Q: What does r2SCAN+rVV10 give for GaInZnSe$_{3}$S (P1, #1)?
A: The minimum Ga–S interatomic distance is 2.29 angstrom, the minimum Zn–S interatomic distance is 2.34 angstrom, the minimum Ga–Se interatomic distance is 2.41 angstrom and the minimum In–S interatomic distance is 2.49 angstrom.

Task: estimate the r2SCAN+U result for W$_{3}$Cr$_{2}$O$_{12}$ (R$\bar{3}$, #148).
Answer: formation energy relative to the convex hull 45 meV atom⁻¹ and crystal density 4.86 g/cc

Q: What does DFT-r2SCAN give for Hg$_{2}$MgRb$_{3}$F$_{9}$ (P$\bar{3}$m1, #164)?
A: The energy separation between the two highest valence bands is 0.00 eV.

Q: What does DFT-r2SCAN give for Rh$_{2}$HfSr (P4/mmm, #123)?
A: The real part of the dielectric constant at a wavelength of 633 nm is -2.5 and the imaginary relative permittivity (2nk) at 633 nm is 12.

Q: What does r2SCAN+U+rVV10 give for NH$_{4}$MnPO$_{4}$·H$_{2}$O (Pnma, #62)?
A: The m$_{h}$* (DOS) is 11 m_0, the effective DOS N$_{v}$ (T = 300 K) is 8.9e+20 cm^-3 and the splitting between the top valence band and the next same-spin band is 0.00 eV.

Task: estimate the r2SCAN+U+rVV10 shifted to the HSE06 gap result for VRhRbCl$_{6}$ (P312, #149).
Answer: calculated blueshift of the absorption onset from the bandgap 0.03 eV, direct optical absorption onset E$_{onset}$ at 10 μm⁻¹ 2.05 eV, α$_{dir}$(589 nm) 17 per μm and ideal solar cell efficiency η (thickness L = 0.5 μm, direct absorption) 9.9 %

Q: What does r2SCAN + SOC give for YI3 (R-3)?
A: The spin splitting of the valence band is 0.00 meV, the spin-splitting coefficient α$_{VB}$ is 0.00 eV Å, the CB spin splitting is 0.00 meV and the spin-splitting parameter α of the conduction band is 0.00 eV Å.

Q: What does r2SCAN+rVV10 give for CsCuScTe3 (P21/m)?
A: The average volume per atom is 33.0 Å3/atom.